Calculated properties

DFT (r2SCAN) run on tetragonal Sc₅MgNi₄ (space group P4/mmm, tetragonal) finished: wavelength (dip in reflectance) = 440 nm, reflectance (dip in reflectance) = 37 %
DFT (r2SCAN) run on orthorhombic Ca₃Sn₂O₇ (space group Cmc2₁, orthorhombic) finished: bulk over shear modulus = 2.07, longitudinal sound speed = 6.96 km/s, transverse sound speed = 3.77 km/s, mean sound speed = 4.21 km/s, Debye temperature = 532 K, minimum lattice thermal conductivity = 1.5 W/(m K)
DFT (r2SCAN) run on monoclinic ScHf₆N (space group C2/c, monoclinic) finished: electrons per atom (filled shells, Sc 3d) = 1.8, band centre from the Fermi level (filled shells, Sc 3d) = -1.18 eV, electrons per atom (filled shells, Hf 5d) = 2.9, band centre from the Fermi level (filled shells, Hf 5d) = -1.54 eV, electrons per atom (filled shells, N 2p) = 4.1, band centre from the Fermi level (filled shells, N 2p) = -5.15 eV
DFT (r2SCAN) run on orthorhombic Ca₃RhIn (space group Fmmm, orthorhombic) finished: shear modulus = 11.6 GPa, Young's modulus = 31.6 GPa, Poisson ratio = 0.37, density = 4.16 g/cm³, hydrostatic bulk modulus = 39.6 GPa, universal anisotropy index = 5.0